Calculated properties

## Ag$_{3}$CuIn$_{4}$Te$_{8}$ (No. 81), Cd$_{\mathrm{In}}$ defect (site 2 of 3), 1 in 8
r2SCAN+SOC results
remark: doubtful: it includes the strain energy of another functional's geometry
substitution energy: 0.30 eV